Simulation summary

[r2SCAN+rVV10] hexagonal Li-Ca-Rh-Pd compound Li3Ca3RhPd2 (space group P-62m, #189), (10-10) surface: surface energy σ = 0.7 J/m2
[r2SCAN, with faces that a learned potential relaxed and DFT didn't] tetragonal molybdenum iron antimonide (MoFe4Sb4) (space group I4/m, #87): nanoparticle formation energy ΔEf at a size of 5 nm, using slab models relaxed only with a machine-learned interatomic potential = 0.235 eV per atom
[r2SCAN] tetragonal copper aluminum oxide (CuAlO2) (space group P4_12_12, #92), (110) surface: surface energy σ = 1.0 J/m2
[r2SCAN] cubic Pt-Ga-Sn compound PtGaSn (space group F-43m, #216): volume per atom = 20 Å3/atom